{"formula": "gaseous ZrF(NMe2)2", "case": "name: bis(dimethylamido)fluorozirconium", "xc": "binary-encounter-Bethe (BEB) theory on Hartree-Fock orbitals with an ωB97M-V threshold", "remark": "not checked against measurements; Hartree-Fock's electronic state may differ from DFT's", "k_ion (Maxwellian electrons, kBT = 2 eV) [m³/s]": 1.5e-15, "k_ion (Maxwellian electrons, kBT = 3 eV) [m³/s]": 7e-15, "k_ion (Maxwellian electrons, kBT = 5 eV) [m³/s]": 3.2e-14, "k_ion (Maxwellian electrons, kBT = 10 eV) [m³/s]": 1.5e-13}
{"formula": "amorphous In-Ga oxide (In:Ga = 1:1)", "case": "O atom (bonded to 2 In and 1 Ga; 3.83 Å from the defect) at interstitial H (charge -1; as H on metal; nearest metals Ga at 1.6 Å, In at 1.9 Å, Ga at 2.7 Å, In at 2.9 Å and Ga at 3.0 Å)", "xc": "r²SCAN", "remark": "not checked against measurements; a learned potential made the glass; usually not the lowest form at this charge; without the cell's charged background, about 0.2 eV higher per unit of positive charge; with the core hole its sign may differ", "O 1s BE shift (initial state only) vs. mean O BE of the defect-free film [eV]": -0.38, "O 1s BE shift (initial state only, same atom, defective minus pristine) [eV]": -0.19}
{"formula": "amorphous InGaZnO4", "case": "In atom (neighbours O at 2.07, 2.13, 2.14, 2.17 and 2.34 Å; nearest metal Ga at 3.28 Å; 5.01 Å from the defect) at an O vacancy (charge +1; the missing O was bonded to 1 In and 3 Zn; nearest metals Zn at 1.9 Å, Zn at 2.1 Å, In at 2.1 Å, Zn at 2.5 Å and Ga at 3.3 Å)", "xc": "r²SCAN", "remark": "not checked against measurements; a learned potential made the glass; it may ionize in a larger cell; this method's Ga and In couplings were 30 to 70% too small in two measured radicals; the isotropic part lacks core polarization; this form is never the stable one in HSE06", "isotropic hyperfine interaction with the indium-115 nucleus [MHz]": 163, "A_min(¹¹⁵In) (hyperfine principal value of smallest magnitude) [MHz]": 161, "¹¹⁵In hyperfine interaction along the principal axis of second-strongest coupling [MHz]": 161, "principal ¹¹⁵In hyperfine coupling constant of greatest magnitude [MHz]": 166}
{"formula": "2H-tungsten disulfide", "sg": "P6_3/mmc, No. 194", "case": "vacancy-chlorine pair (V(S)–Cl(S)), 2H polytype, at the measured lattice, charge +1, atom: W with 4 S at 2.39 Å and 1 Cl at 2.43 Å, 2.4 Å from the defect", "xc": "PBEsol ΔSCF on r2SCAN geometries", "remark": "such values missed their lab check, which had only other elements; less sure, as charge may have moved towards the hole", "W 4f XPS chemical shift relative to the defect-free host [eV]": 0.57}